Calculated properties

Formula, System, Theory, Shortest B–Br distance [Å], r(B-O) [Å]
gaseous BBr3(thf)⁻, "doublet, in loosely held pieces, anion of: tribromo(tetrahydrofuran)boron", ωB97X-D3(BJ), 2.001, 4.414